Calculated properties

[DFT-HSE06] β-gallium(III) oxide, Fe substitutional on Ga complexed with a Li interstitial (Fe_Ga–Li_i), charge +1, spin 5/2, on the Ga site with 6 O at a mean 2.00 Å, about C1 symmetry, nucleus: Li with 4 O at 1.74 to 2.23 Å and 3 Ga at 2.31 to 2.60 Å, part of the defect, 3.68 Å from the atom with the most spin: principal ⁷Li hyperfine value (smallest in size) = 0.18 MHz, principal ⁷Li hyperfine value (middle in size) = 0.26 MHz, principal ⁷Li hyperfine value (largest in size) = 2.24 MHz